aqueous cleavage of the Ge-Ge bond of Ge(OGeH3)3-GeH3 (a cluster model of germanium under its native oxide) by HF, with 3 extra explicit water molecules and 1 M etchant, via an associative route / B3LYP-D4/C-PCM (remark: this method missed its lab check; ωB97M-V's barriers for Ge and SiGe are far above those from measured etch rates) / G(top) − G(bottom) at 25 °C for the two points that set the ωB97M-V barrier 166.3 kJ mol⁻¹
aqueous ScCl2(H2O)-OSc(OH)2(H2O) + HCl reaction (Sc–O cleavage, Sc2O3 cluster model), route starting with metal binding of the new group, in 1 M pre-associated etchant with 3 extra explicit solvent waters / B3LYP-D4/C-PCM (remark: this method missed its lab check; the metal has fewer neighbors than in many solids, so may react far more easily than its film; the metal may hold too few waters; ωB97M-V's barriers on metals are below measured ones; forms with a further bridge, which can be much lower, were left out) / G(top) − G(bottom) at 25 °C for the two points that set the ωB97M-V barrier 56.6 kJ mol⁻¹